Li3MoO4 [Pmmn] by DFT (r2SCAN) → bulk modulus B$_0$ 94 GPa
La$_2$YC [P$\bar{3}$m1] by DFT (r2SCAN) → bulk modulus B$_0$ 41 GPa
SrH$_2$Cl$_4$ [Fdd2] by DFT (r2SCAN) → bulk modulus B$_0$ 17 GPa
β-CrAsO$_4$ by r2SCAN+U → bulk modulus B$_0$ 109 GPa
CaBeO$_2$ [P2$_1$2$_1$2$_1$] by DFT (r2SCAN) → bulk modulus B$_0$ 147 GPa
NaBa$_3$In [Cmcm] by r2SCAN+rVV10 → bulk modulus B$_0$ 13 GPa
Y3Ni6Zn5 [Immm] by DFT (r2SCAN) → bulk modulus B$_0$ 109 GPa
KGaPH [P3m1] by r2SCAN+rVV10 → bulk modulus B$_0$ 42 GPa